Calculated properties

interstitial H in amorphous In-Ga-Zn oxide (In:Ga:Zn = 1:1:4), 156-atom sample no. 2, Fermi level at the conduction band minimum, against ½H2; HISS (remark: a learned potential made the glass; not checked against measurements); formation energy at the most stable site (charge +1): -1.11 eV; formation energy at the most stable site (charge -1, counting only the hydride at -1): 0.28 eV
zinc-blende aluminum phosphide, As-for-Al substitution (AsAl), neutral charge state, defect density 1×10²⁰ cm⁻³; HSE06 (partly with r2SCAN force constants) + T-matrix and Boltzmann transport (remark: the same calculation in r2SCAN missed its lab check; from a small supercell, whose images affect the defect strongly); lattice thermal conductivity at 200 K: 47.6 W/(m K); lattice thermal conductivity at 400 K: 29.8 W/(m K); lattice thermal conductivity at 600 K: 22.0 W/(m K)
the reaction Ru(EtCp)(dmpd)* + O* → Ru(cyclo[C(CHCH3)CHCHCHCH])(dmpd)* + OH* on Ru(10-11), dmpd: 2,4-dimethylpentadienyl; r2SCAN+rVV10//rev-vdW-DF2 (remark: this method puts whole depositions too far uphill; close to its periodic image, so may depend on the cell's size); reaction energy (each species adsorbed separately): -2.72 eV
gas-phase reaction InH3(NMe3) → InH3 + NMe3; ωB97M-V//PBE0-D3(BJ) (remark: this method missed its lab check); bond dissociation enthalpy at 298 K: 90.7 kJ/mol; Gibbs energy of reaction at 298 K and 1 bar: 48 kJ/mol; Gibbs energy of reaction at 500 K and 1 bar: 19 kJ/mol; Gibbs energy of reaction at 700 K and 1 bar: -9 kJ/mol
pair of neutral Kr and Ru atoms in vacuum, lowest-energy electronic state found; scalar-relativistic r2SCAN; highest occupied orbital energy (2.4 Å apart): -3.98 eV; highest occupied orbital energy (2.6 Å apart): -4.21 eV; highest occupied orbital energy (2.8 Å apart): -4.21 eV; highest occupied orbital energy (3 Å apart): -4.20 eV; highest occupied orbital energy (3.25 Å apart): -4.22 eV
overall reaction TiCl4(g) + 3 SiH3N(CH3)2(g) = TiSi(s) + 3 HN(CH3)2(g) + 2 SiCl2(g) + 3 H2(g); ωB97M(2) with measured sublimation enthalpies and rev-vdW-DF2's formation energy of the solid (remark: the same calculation in ωB97M-V missed its lab check); reaction enthalpy at 298 K: 3.32 eV
silicon, pair made of substitutional Pt and substitutional As (PtSi–AsSi), charge 0, spin 1/2, about Cs symmetry, nucleus: Si with 1 Pt at 2.33 Å and 3 Si at 2.33 to 2.40 Å, 2.33 Å from the atom with the most spin, mean of 2 alike; r2SCAN on HSE06 geometries (remark: the isotropic part lacks core polarization); isotropic ²⁹Si hyperfine coupling a: -86.0 MHz; axial ²⁹Si hyperfine coupling b (A∥ = a + 2b): -16.1 MHz
anatase titanium dioxide, Ag-for-Ti substitution (AgTi); DFT-r2SCAN; Bader charge of the Ag atom (defect charge +1): 1.63 e; Bader charge of the Ag atom (defect charge 0): 1.52 e; Bader charge of the Ag atom (defect charge -1): 1.36 e; Bader charge of the Ag atom (defect charge -2): 1.12 e; Bader charge of the Ag atom (defect charge -3): 0.82 e
pristine NiAl (110) facet, N atom (bonded to 2 C and Hf, and to Al of the surface; one of 2 alike) of intact adsorbed Hf(NMe2)4, at a coverage of 1.08/nm²; r2SCAN ΔSCF on r2SCAN+rVV10 geometries (remark: its lab check passed, but had no case like this); core-level N 1s binding energy (from the Fermi level, calibrated to one measured line): 398.16 eV
amorphous GaZnO_x (Ga/Zn = 1/5), Ga atom (neighbours O at 1.82, 1.84, 1.88 and 1.89 Å; nearest metal Zn at 3.05 Å; 2.28 Å from the defect) at interstitial H (charge +1; as a hydroxyl; nearest metals Ga at 2.3 Å, Zn at 2.6 Å, Ga at 2.7 Å, Zn at 2.9 Å and Zn at 3.1 Å); LAK ΔSCF on r2SCAN geometries (remark: not checked against measurements; a learned potential made the glass; without the cell's charged background, about 0.2 eV higher per unit of positive charge); core-level Ga 2p binding-energy shift (relative to its element's mean in the defect-free film): 0.04 eV
amorphous InGaO_x (In/Ga = 1/5), In atom (with a share of the trapped electrons; neighbours O at 2.12, 2.17, 2.17 and 2.21 Å; nearest metal In at 2.84 Å; 3.59 Å from the defect) at interstitial H (charge -1; as a hydroxyl; nearest metals Ga at 2.6 Å, Ga at 2.6 Å, In at 2.8 Å, Ga at 3.1 Å and Ga at 3.1 Å); HSE06 on r2SCAN geometries (remark: such values missed their lab check, which had only other elements; a learned potential made the glass; metals trap two of the electrons, and in HSE06 such forms are almost never as stable as charge +1); quadrupole coupling C_Q of ¹¹⁵In: 237 MHz; field-gradient asymmetry η: 0.47
cubic rhodium silicide (P213), N in an interstitial position (N_i); DFT-r2SCAN; relaxation volume (216-site supercell): 10.9 Å³; distance from the defect atom to the nearest Si atom: 1.73 Å; Bader charge of the N defect atom: -1.89 e
amorphous InGaO_x (In/Ga = 1/1), In atom (bonded to 6 O; 3.99 Å from the defect) at an O vacancy holding two H (charge +2; as one H on metal and a hydroxyl; the missing O was bonded to 2 In and 1 Ga; nearest metals Ga at 1.9 Å, In at 2.3 Å, In at 2.3 Å, Ga at 3.6 Å and In at 3.7 Å); DFT-r2SCAN (remark: such values missed their lab check, which had only other elements; a learned potential made the glass; the sign means little, as η is near 1); quadrupole coupling C_Q of ¹¹⁵In: 175 MHz; field-gradient asymmetry η: 0.94
gas-phase dissociation MgMeCl⁺ → MgMe⁺ + Cl; ωB97M-V//ωB97X-D3(BJ) (remark: not checked against measurements); dissociation energy at 0 K: 2.20 eV
hydroxylated monoclinic ZrO2(-111), with 4.5 bridging OH per nm², inhibitor layer of bis(dimethylamino)dimethylsilane (bound by SiMe2(NMe2)2 + H* → SiC4H12N* + C2H7N), 1.33 nm² cell; r2SCAN+rVV10 (remark: this method missed its lab check on layers' densities and losses); saturation coverage (until sites run out or further molecules gain over 0.5 eV less than the first): 2.3 molecules per nm²
F on O's site in amorphous In-Ga-Zn oxide (In:Ga:Zn = 2:1:1), at an O site originally bonded to Ga at 1.86 Å, Ga at 1.90 Å, In at 2.05 Å; HSE06 (relaxed in HSE06) (remark: a learned potential made the glass; not checked against measurements; one site in one model; includes a lasting rearrangement of the glass); transition level below conduction band (+1/-1): -0.21 eV